Calculated properties

[PBEsol on r²SCAN+rVV10 geometries] unsupported (111) nanosheet comprising 5 cationic layers of c-ZrO₂ (Fm-3m), surface loading of 2 H₂O for every 45 Å² of each face (remark: not checked against measurements; the film left that phase as it relaxed, and what it became depends on the search): surface excess energy per unit area relative to the parent crystal and gaseous H₂O at 0 K, averaged over both sides = 0.017 J/m2, energy above the monoclinic bulk (space group P21/c), with H₂O referenced to the free molecule at 0 K = 148.1 meV per cation
[r2SCAN] amorphous InZnO_x (In/Zn = 1/2), Zn atom (bonded to 4 O at 1.95 to 2.03 Å) (the lower in coupling of 2 such), pristine structure from quench run 6 (remark: such values missed their lab check; a learned potential made the glass; the sign means little, as η is near 1): electric quadrupole interaction constant C_Q(⁶⁷Zn) = -14.8 MHz, EFG tensor asymmetry = 0.92
[r²SCAN+rVV10//rev-vdW-DF2] SiH₃N(CH₃)₂ adsorbed on Si-terminated RhSi(011) (MnP type, axes b < a < c) carrying 10.1 preadsorbed F per nm², simulation cell of 1.58 nm² in the surface plane (remark: the same calculation in rev-vdW-DF2 missed its lab check on clean surfaces; the surface itself rearranges; the layer rearranges into a lower form than its reference; it may split as it lands; the layer has a lower arrangement that the search missed; may include a further rebuilding of the surface): adsorption energy (negative values indicate binding) = -1.02 eV
[RPBE//rev-vdW-DF2] SiH₃CH₃* → SiH₂CH₃* + H* step on Si-terminated Mo₃Si(110) at a PF₃ precoverage of 3.7 nm⁻², simulation cell of 1.35 nm² in the surface plane (remark: the layer rearranges into a higher form than its reference, and a lower one may exist; the saddle has no imaginary mode on a rigid slab; the reactant is unbound in this method, so this means little): transition-state energy relative to the adsorbed reactant = 0.11 eV
[transition-state theory on RPBE//r²SCAN+rVV10] β-ZrF4(-111), ligand transfer F* + AlCl(CH3)2 → CH3* + AlFCl(CH3), which hands CH3 to a top Zr atom (originally bonded to 6 F), 1.80 nm² cell (remark: r2SCAN+rVV10 missed its lab check on barriers; a higher saddle may lie on the way; a lower path may exist; the barrier may be largely the molecule's release from another site): lg(r/s⁻¹) per free surface site at 150 °C, starting from the gas at a pressure of 1 Torr = -12.0, lg(r/s⁻¹) per free surface site at 250 °C, starting from the gas at a pressure of 1 Torr = -10.0, lg(r/s⁻¹) per free surface site at 350 °C, starting from the gas at a pressure of 1 Torr = -8.6, lg(k/s⁻¹) at 150 °C, reactant already adsorbed = -0.8, lg(k/s⁻¹) at 250 °C, reactant already adsorbed = 1.6, lg(k/s⁻¹) at 350 °C, reactant already adsorbed = 3.2
[r²SCAN+rVV10] bare r-TiO₂(110) (rutile phase), Al atom (in C2H6Al; bonded to 2 C, and to 2 O of the surface) of the adsorbed product of the step AlMe3 → AlMe2* + Me*, at a coverage of 0.87/nm² (remark: the product may have lower forms): shortest Al-C bond distance = 1.95 Å, length of the longest aluminum–carbon bond = 1.98 Å, length of the shortest bond from aluminum to surface oxygen = 1.87 Å, distance from Al to the farthest surface O atom bonded to it = 1.88 Å, perpendicular height above the outermost heavy atom of the adsorbate-free substrate = 1.3 Å
[LDA] (Zn, Ta) co-doped SrZrO₃ perovskite (1 Zn and 2 Ta on Zr sites per 8 f.u.), lowest-energy configuration found, zero stress, space group P-1, pseudocubic axes with a ≤ b ≤ c (remark: the same calculation in PBEsol on the r2SCAN+rVV10 structure missed its lab check): high-frequency dielectric constant along a = 4.72, ε_∞ along b = 4.70, high-frequency dielectric constant along c = 4.71
[ωB97M-V/SMD//B3LYP-D4] the aqueous cleavage of the Ga-Sb bond of Ga(OH)2(H2O)-SbH2 (a cluster model of GaSb) by H3PO4, 3 further explicit waters, etchant at 1 mol/L, a path on which the metal first binds the new group (remark: this method missed its lab check; the vibrations don't confirm a saddle; includes the metal's uptake of water; the metal may hold too few waters): relative electronic energy of TS3 (Ga-Sb scission, separated reactants set to zero) = -52.2 kJ mol⁻¹
[ωB97M-V/SMD//B3LYP-D4] attack of H₂O₂ on the oxidized niobium nitride surface model NbO(OH)₂-NHNbO(OH)₂ in water that cleaves Nb–N and leaves O–O intact, 3 addl. explicit H2O, 1 M etchant, alt. path (not lowest found), ligand association at the metal first (remark: this method missed its lab check; the metal has fewer neighbors than in many solids, so may react far more easily than its film; the metal may hold too few waters; ωB97M-V's barriers on metals are below measured ones; forms with a further bridge, which can be much lower, were left out): Gibbs free energy barrier at 25 °C (largest rise from the reactants or any preceding minimum) = 43.5 kJ mol⁻¹
[r²SCAN on HSE06 geometries] wurtzite AlN, nearest-neighbor Hᵢ–Li_{Al} pair, charge 0, spin 1/2, about Cs symmetry, nucleus: Al with 4 N at 1.87 to 1.93 Å and 1 Li at 2.62 Å, 1.93 Å from the atom with the most spin (remark: the isotropic part lacks core polarization): a_iso(²⁷Al) = -22.8 MHz, ²⁷Al dipolar hyperfine coupling b (A_∥ = a_iso + 2b) = 1.23 MHz
[HSE06 on r²SCAN geometries] amorphous InZnO_x (In/Zn = 2/1), O atom (bonded to 3 In and 1 Zn; to 2 In and 1 Zn without the defect; 2.68 Å from the defect) at an O vacancy holding two H (charge 0; as two H on metals; the missing O was bonded to 2 In and 2 Zn; nearest metals Zn at 2.1 Å, In at 2.3 Å, In at 2.5 Å, In at 3.0 Å and Zn at 3.3 Å) (remark: such values missed their lab check; a learned potential made the glass; includes a lasting rearrangement of the glass): ¹⁷O QCC (C_Q) = 3.41 MHz
[HSE06] monoclinic HfO₂, nearest-neighbor Cuᵢ–Ca_{Hf} pair, charge 0, spin 1/2, about C1 symmetry, nucleus: O with 1 Cu at 1.90 Å, 2 Hf at 2.05 to 2.13 Å and 1 Ca at 2.32 Å, 1.9 Å from the atom with the most spin: ¹⁷O HFC principal value A_ii (lowest in magnitude) = -18.8 MHz, oxygen-17 hyperfine interaction tensor eigenvalue with the middle absolute value = -18.9 MHz, ¹⁷O principal hyperfine coupling constant (largest in magnitude) = -66.5 MHz, core-polarization contribution to the ¹⁷O isotropic hyperfine coupling constant = 12.5 MHz
[r2SCAN] amorphous In-Ga-Zn-O (In:Ga:Zn = 5:1:6), Zn atom (bonded to 4 O; 2.74 Å from the defect) at interstitial H (charge -1; as H on metal; nearest metals In at 1.9 Å, In at 2.1 Å, Zn at 2.7 Å, Zn at 2.9 Å and In at 3.1 Å) (remark: such values missed their lab check; a learned potential made the glass; usually not the lowest form at this charge): electric quadrupole interaction constant C_Q(⁶⁷Zn) = 16.2 MHz, EFG tensor asymmetry = 0.41
[r²SCAN+rVV10] (111) surface of silicon with every outermost atom terminated by a single hydrogen atom, etch step Br2(g) → Br (on a further Si) + Br (on a further Si), with the surface's Si-Si parted, and Si-H formed (the first reaction of Br2 near the Ge-Si back bond of (*Si)GeBr3), periodic slab with a lateral area of 1.15 nm² (remark: this method missed its lab check on barriers; another bond may react more easily): intrinsic activation barrier (referenced to the adsorbed reactants) = 0.80 eV, E_TS (relative to separated reactants) = 0.42 eV, ΔE‡_rev = 0.47 eV, overall activation energy (maximum energy increase from any state to any subsequent state) = 0.80 eV
[rev-vdW-DF2] reaction Ru(acac)(CO)* → Ru(acac)* + CO* on Al/Ru-terminated RuAl(110), acac: acetylacetonate (remark: this method puts whole depositions too far uphill): reaction energy at infinite separation of the adsorbed species = -0.03 eV
[RPBE] palladium at the coincidence-lattice interface between the (111) face of Cu and the (0001) face of Ti, interfacial solute density of one atom per 0.66 nm², 4:3 surface cells in coincidence at 30°, titanium layer strained by -0.6% and -0.6% (remark: the same calculation in r2SCAN missed its lab check; an idealized interface, with no sites tried inside the Ti; the conductor would break within itself first): effect of solute on work of separation, per solute atom, Rice-Wang (positive = cohesion-enhancing, negative = embrittling), Cu-side fracture surface carrying the solute = 0.23 eV